According to DD-PBE0 on HSE06 geometries, the point defect Ca_Hf in monoclinic HfO2 (P21/c, no. 14) (charge -1, spin 1/2, about C1 symmetry, nucleus: Hf with 7 O at 2.05 to 2.24 Å, 3.84 Å from the atom with the most spin) (remark: this charge is never the stable one; the isotropic part lacks core polarization) has a Hf-177 isotropic HFCC of -2.72 MHz and a dipolar ¹⁷⁷Hf hyperfine coupling constant T (A∥ = a_iso + 2T) of -0.04 MHz.

According to r²SCAN on HSE06 geometries, La on Zr's site in HfZrO4 (Pc) (polar orthorhombic phase, Hf and Zr in alternate (001) planes, charge +1, spin 1, about C1 symmetry, nucleus: Hf with 7 O at 2.02 to 2.27 Å, 8.31 Å from the atom with the most spin) (remark: a lower, rearranged state exists; the defect's images may have set the spin's place; the isotropic part lacks core polarization) has a Hf-177 isotropic HFCC of 6.42 MHz and a dipolar ¹⁷⁷Hf hyperfine coupling constant T (A∥ = a_iso + 2T) of 2.50 MHz.